Calculations on Ba2CaZn2As2F4 [I4/mmm] with r2SCAN yield a magnetization M of 0.0 μB per atom.
Calculations on Cu7Pd2Te12 [P-31m] with r²SCAN+rVV10 yield a magnetization M of 0.0 μB per atom.
Calculations on Sn4Sb [I41/a] with r2SCAN yield a magnetization M of 0.0 μB per atom.
With r2SCAN, we obtain for Sr4Ga10Sn13 [I-43m] a magnetization M of 0.0 μB per atom.